According to PBEsol, the (100) surface of SrAg2SbAs (P4/nmm) (11.5 Å film) has a work function Φ of 4.19 eV.